Simulation summary

With HSE06-D3(BJ)//r2SCAN+rVV10, we obtain for the etch step (*O)SiF3 + HCl(g) + H2O(g) → *OH + H2O(g) + SiClF3(g) (HCl breaking the last Si-O back bond, with H2O as the proton's relay; once the site has reacted with 2 HF) on amorphous SiO<sub>2</sub> surface bearing 4.1 OH per square nanometre (initial first coordination shell of one Si: F at 1.56, 1.57, 1.57 Å and O at 1.60 Å, in-plane cell area 1.45 nm²) (remark: not checked against measurements; one patch of a glass that a learned potential made; one site of one small amorphous model; the surface is metastable, as it has a lower form) an energy of the separated products relative to the separated reactants of 0.33 eV, an energy of reaction from the isolated reactants to the adsorbed products, without desorption of -0.37 eV and an energy change on desorption of both gaseous products of 0.70 eV.

Calculations on the reaction Ga-O + HF → Ga-F + H-O of one molecule with one Ga-O bond in non-crystalline Ga<sub>2</sub>O<sub>3</sub> (typical-bond average, N = 3) with r2SCAN+rVV10 (remark: this method missed its lab check on reaction energies; a learned potential made the glass; the search is unsure in glasses with a metal; many such bonds gave no path; at some sites the attacked bond doesn't fully break; at some sites it includes a lasting rearrangement of the glass) yield a reaction energy relative to the gas-phase molecule and the pristine glass (negative = exothermic) of -0.47 eV.

Calculations on the reaction Si-O + HF → Si-F + H-O of one molecule with one Si-O bond in amorphous La2Si2O7 (at one 1.63 Å bond picked for a low transition state, with the attacked Si bonded to 4 O, and the leaving O to 1 Si and 2 La at angles of 94° and 133° to the bond) with r2SCAN+rVV10 (remark: this method missed its lab check on reaction energies; a learned potential made the glass; other bonds change too; the search is unsure in glasses with a metal; the molecule splits at another bond first; the attacked bond doesn't fully break) yield a reaction energy relative to the gas-phase molecule and the pristine glass (negative = exothermic) of -0.56 eV.

Calculations on the surface reaction CO<sub>2</sub>_ads → CO_ads + O_ads on Ir(211) with 5.5 × 10¹⁴ cm⁻² of preadsorbed O (A = 1.09 nm²) with r2SCAN+rVV10//rev-vdW-DF2 (remark: not checked against measurements) yield a reaction energy with each species adsorbed separately of -0.06 eV.